Within r²SCAN+D3(BJ), C16H12N2O8PtS4 (P-1) (remark: doubtful) is found to have a direction-averaged hole mass mh (harmonic mean) of 8.861 m₀.

BiSF (P6_3mc) was studied in rev-vdW-DF2, where its direction-averaged hole mass mh (harmonic mean) equals 0.714 m₀, its arithmetic mean of the Voigt and Reuss shear moduli equals 17.05 GPa, its VRH Young's modulus equals 46.33 GPa, its elastic constant C11 equals 99.12 GPa and its elastic constant C12 equals 44.11 GPa.

SrAsH (R3m) (-0.75% biaxial strain in the (0001) plane) was studied in PBEsol, where its direction-averaged hole mass mh (harmonic mean) equals 0.229 m₀, its median optical transition energy equals 3.597 eV, its energy difference ΔE with respect to the unstrained lattice equals 0.608 meV/atom and its average in-plane stress (tensile positive) equals -0.571 GPa.

K2TlPO4 (Imm2) (biaxial ε∥ = -1.5%, (001) plane) was studied in PBEsol (remark: doubtful), where its direction-averaged hole mass mh (harmonic mean) equals 1.225 m₀.

Within rVV10, C10H4Cl2N4S4 (P2_1/c) is found to have a direction-averaged hole mass mh (harmonic mean) of 0.930 m₀.

Within PBEsol, LuF3 (Pmmn) (remark: doubtful) is found to have a direction-averaged hole mass mh (harmonic mean) of 1.944 m₀.

Within PBEsol, Zn3Ga2Se6 (R3) (biaxial ε∥ = +1%, (10-10) plane) is found to have a direction-averaged hole mass mh (harmonic mean) of 0.458 m₀, an energy difference ΔE with respect to the unstrained lattice of 1.185 meV/atom and an average in-plane stress (tensile positive) of 0.922 GPa.

silicon dioxide (Cc) was studied in r2SCAN (remark: doubtful), where its direction-averaged hole mass mh (harmonic mean) equals 2.342 m₀.

Experiment gives unstrained SnS (orthorhombic, Pnma) a hole mass of 0.95 m_e (density-of-states). α-SnS (Pnma) (-1.6% biaxial strain in the (001) plane) was studied in LAK, where its direction-averaged hole mass mh (harmonic mean) equals 0.728 m₀.

Within AM05, AgCuBi2O2Se2 (P-4m2) (remark: doubtful: the gap is so narrow that the bands may be inverted) is found to have a direction-averaged hole mass mh (harmonic mean) of 0.457 m₀.

Sr2Bi2O7 (C2/m) (at the lattice parameters of Ba2Bi2O7) was studied in r2SCAN (remark: doubtful), where its direction-averaged hole mass mh (harmonic mean) equals 2.848 m₀.

Ca3AsClBr2 (P4/mmm) was studied in r2SCAN, where its direction-averaged hole mass mh (harmonic mean) equals 0.426 m₀.

Within r2SCAN, KBaSb (F-43m) (remark: doubtful) is found to have a direction-averaged hole mass mh (harmonic mean) of 1.188 m₀.

LuBiC3N6 (R3) (+2% biaxial strain in the (0001) plane, other dimensions held) was studied in LAK (remark: doubtful), where its direction-averaged hole mass mh (harmonic mean) equals 1.805 m₀.

Ba4AgAuO6 (Cmcm) (pressure: 10 GPa) was studied in PBEsol, where its direction-averaged hole mass mh (harmonic mean) equals 0.625 m₀.

C14H26NiO6 (P-1) was studied in PBEsol+SOC (remark: doubtful), where its direction-averaged hole mass mh (harmonic mean) equals 7.621 m₀.

BaZrSn2O6 (P4mm) was studied in HSE06 (remark: doubtful), where its direction-averaged hole mass mh (harmonic mean) equals 1.087 m₀.

Within HSE06+D3, C4F6 (R-3m) (pressure: 6 GPa) (remark: doubtful) is found to have a direction-averaged hole mass mh (harmonic mean) of 4.461 m₀.

CsGeTaS5 (P-1) was studied in PBEsol, where its direction-averaged hole mass mh (harmonic mean) equals 0.783 m₀.

PbCd3SeTe3 (Pmm2) was studied in WC (remark: doubtful), where its direction-averaged hole mass mh (harmonic mean) equals 0.886 m₀.

Within MS1, Rb2AgBr7 (I4/mmm) is found to have a direction-averaged hole mass mh (harmonic mean) of 0.655 m₀.

Within PBEsol+U, delafossite copper scandium oxide (R-3m) (remark: doubtful) is found to have a direction-averaged hole mass mh (harmonic mean) of 1.329 m₀.

wolframite nickel(II) tungstate (biaxial ε∥ = +1%, (010) plane) was studied in PBEsol (remark: doubtful: the gap is so narrow that the bands may be inverted), where its direction-averaged hole mass mh (harmonic mean) equals 1.519 m₀.

Within PBEsol+SOC, Na3ScCl6 (R3) (remark: doubtful) is found to have a direction-averaged hole mass mh (harmonic mean) of 1.620 m₀.